Computed values

crystal	space group	theory	result
HfGeO3	R-3	DFT (r2SCAN)	calculated direct band gap 3.44 eV
triclinic Cs2TeBrClF4	P-1, triclinic	DFT (r2SCAN)	calculated direct band gap 4.10 eV
Fe2SnSe5	P21/c	hybrid DFT (HSE06)	calculated direct band gap 1.59 eV
tetragonal Nb9O21(PO4)	I-4, tetragonal	hybrid DFT (HSE06)	calculated direct band gap 3.88 eV; calculated band gap in the presence of spin-orbit coupling 3.69 eV
monoclinic gadolinium oxyhydroxide	P21/m, monoclinic	hybrid DFT (HSE06)	calculated direct band gap 5.59 eV
Ba2AlTaO6	P63/mmc	hybrid DFT (HSE06)	calculated direct band gap 3.69 eV; calculated band gap in the presence of spin-orbit coupling 3.61 eV
monoclinic CuNbO4	P2/c, monoclinic	hybrid DFT (HSE06)	calculated direct band gap 1.50 eV
KLiBaSrH6	F-43m	hybrid DFT (HSE06)	calculated direct band gap 3.55 eV
orthorhombic barium ruthenate	Pmn21, orthorhombic	r²SCANh	calculated direct band gap 1.44 eV; D_calc 6.47 g/cm3; energy above the lowest-energy combination of other phases 18 meV atom⁻¹
cubic Mg6GeO8	Fm-3m, cubic	DFT (r2SCAN)	calculated direct band gap 5.15 eV
KBaScWO6	F-43m	DFT (r2SCAN)	calculated direct band gap 2.75 eV
monoclinic Ag2Hg2SiSe3S2	C2, monoclinic	DFT (r2SCAN)	calculated direct band gap 0.77 eV